Simulation summary

formula & case & theory & remark & result \\
\hline
reaction IrCp(CO)2* → Ir(cyclo[CCHCHCHCH])(CO)2* + H* on Ir(111) precovered with 7.4 O per nm² & 1.61 nm² of surface per periodic cell & rev-vdW-DF2 & this method missed its lab check on clean surfaces' barriers; the barrier may be far too high, as the path may not begin at the reactant's lowest pose & activation barrier from the adsorbed reactant 1.58 eV; energy of the transition state relative to the gas-phase reactant -0.75 eV \\
the reaction N2H4* → NH2NH* + H* on Ru(10-15) precovered with 0.6 cymene per nm² & 1.69 nm² cell, cymene: p-cymene & RPBE//rev-vdW-DF2 & the search may have missed a lower arrangement of the layer & activation barrier from the adsorbed reactant 0.73 eV; reverse activation barrier from the separately adsorbed products 0.93 eV \\